Computed values

We ran DFT-PBEsol on MoNb₄Hf₄ [#139] (uniaxial [100] strain of -1.2%) and found that its cell volume per atom is 18.8 Å^3/atom.
When PtZrS₄ [#10] is calculated with TASK (remark: doubtful), the hole conductivity effective mass (directional harmonic mean) is 0.705 m0.
We ran mBEEF on Ge3SiC4 [P-6m2] (remark: doubtful: it includes the strain energy of another functional's geometry) and found that its heat of formation is 0.64 eV atom⁻¹.
We ran DFT-r2SCAN on Sn₄MgS₂Te₃ [#139] and found that its theoretical density is 5.534 g/cm^3, its average nearest-neighbor distance is 2.915 Å, its a is 4.322 Å, its lattice constant c is 30.39 Å and its average nearest-neighbor distance at the 6-coordinate Mg site is 2.933 Å.
When Ni₂Se₃ [#148] (under biaxial strain of -0.5% in the (0001) plane) is calculated with DFT-r2SCAN, the a is 6.169 Å, the lattice constant c is 15.72 Å, the theoretical density is 6.811 g/cm^3, the average nearest-neighbor distance is 2.402 Å, the shortest Se–neighbor distance in the first coordination shell is 2.395 Å and the largest Se–ligand distance in the first coordination shell is 2.456 Å.
We ran DFT-r2SCAN on Ga₆P₂AsSb₃ [#156] (under biaxial strain of -1% in the (0001) plane) and found that its a is 4.086 Å, its lattice constant c is 20.33 Å, its theoretical density is 5.200 g/cm^3, its average nearest-neighbor distance is 2.462 Å, its shortest Ga–neighbor distance in the first coordination shell is 2.352 Å and its largest Ga–ligand distance in the first coordination shell is 2.657 Å.
When In₂ScSe₄ [#74] is calculated with DFT-r2SCAN, the heat of formation is -1.06 eV atom⁻¹.
We ran DFT-HSE06 on Al₄GaP₄As [#160] and found that its threshold energy for strong absorption (10 per micrometer) is 3.902 eV, its reflectance (589 nm) is 24.35 %, its real part of the complex refractive index at 589 nm is 2.948, its k at 589 nm is 0.000, its real part of the complex refractive index at 193 nm is 2.425 and its k at 193 nm is 3.016.
When Sc4Fe [I4/m] (-1.5% uniaxial strain along [001]) is calculated with PET-OMat-S (machine-learned potential), the cell volume per atom is 20.9 Å^3/atom.
We ran DFT-r2SCAN on Al₃Ga₃TlSb₇ [#160] and found that its cell volume per atom is 30.3 Å^3/atom.
We ran DFT-PBEsol on VCuRb₂Cl₆ [#164] and found that its total magnetic moment per atom is 0.20 μB per atom.
When CuAgCo₂ [#119] is calculated with DFT-HSE06 (remark: doubtful: it includes the strain energy of another functional's geometry), the heat of formation is 0.11 eV atom⁻¹.
We ran r2SCAN+D3(BJ) on TeO₂Br₂ [#123] and found that its theoretical density is 4.452 g/cm^3, its average nearest-neighbor distance is 2.153 Å, its a is 3.823 Å, its lattice constant c is 8.150 Å and its Br-site bond distance averaged over the first neighbor shell is 2.516 Å.
When ZnCdSi2As4 [I-4] is calculated with r2SCANh, the cell volume per atom is 22.5 Å^3/atom.
When Sn₇S₂Se₂Te₃ [#12] is calculated with DFT-PBEsol, the shortest Sn–neighbor distance in the first coordination shell is 2.859 Å and the largest Sn–ligand distance in the first coordination shell is 3.151 Å.
When Ag4Au5Pd [P2/m] is calculated with PBEsol+DMFT, the calculated bandgap is 0.00 eV.